Computed values

1. a C vacancy near the interface of nitrided SiO2 on the polar faces of 4H-SiC, 1.3 Å into the 4H-SiC from interface 1, the Si face, (0001), of 4H-SiC against nitrided SiO2, at a site bonded to 4 Si: HSE06 hybrid DFT (remark: one site in one model; shallow levels aren't counted; the defect moves or rebonds away from this site) lowest-formation-energy charge state with the Fermi level at the valence band edge of 4H-SiC 2 e, thermodynamically stable charge state with the Fermi level at the 4H-SiC CBM -2 e